crystal & case & functional & remark & ΔE$_B$(O 1s, initial state) with respect to the pristine-film O average [eV] & initial-state oxygen 1s core-electron binding energy minus that of the same atom without the defect [eV] \\
\hline
Ga-Zn-O in the amorphous phase (Ga:Zn at. ratio 1:1) & O atom (bonded to 1 Ga and 2 Zn; 3.45 Å from the defect) at interstitial H (charge +1; as a hydroxyl; nearest metals Ga at 2.4 Å, Zn at 2.6 Å, Ga at 3.2 Å, Zn at 3.4 Å and Zn at 3.6 Å) & r²SCAN & not checked against measurements; a learned potential made the glass; includes a lasting rearrangement of the glass; without the cell's charged background, about 0.2 eV higher per unit of positive charge; with the core hole its sign may differ & -0.51 & -0.01 \\
amorphous In-Ga oxide (In:Ga = 1:2) & O atom (neighbours Ga at 1.78 Å (which has 3 O), Ga at 1.88 Å (5 O), Ga at 2.01 Å (5 O); 2.45 Å from the defect) at an O vacancy holding one H (charge +1; as H on metal; the missing O was bonded to 2 Ga; nearest metals Ga at 1.8 Å, Ga at 2.0 Å, Ga at 2.7 Å, In at 3.3 Å and In at 3.6 Å) & r²SCAN & not checked against measurements; a learned potential made the glass; without the cell's charged background, about 0.2 eV higher per unit of positive charge; with the core hole its sign may differ & 0.17 & 0.36 \\